r²SCAN+rVV10 predicts that the reaction Al-O + HBr → Al-Br + H-O of one molecule with one Al-O bond in non-crystalline Al₃O₃N (at one 1.84 Å bond picked as typical, with the attacked Al bonded to 4 O and 1 N, and the leaving O to 3 Al at angles of 95° and 122° to the bond, at the transition state) (remark: a learned potential made the glass; other bonds change too; the attacked bond doesn't fully break) has a Bader charge of the attacked Al of 2.49 e, a Bader charge of the leaving O of -1.58 e, a Bader charge of the molecule's Br of -0.48 e and a Bader charge of the transferred H of 0.34 e.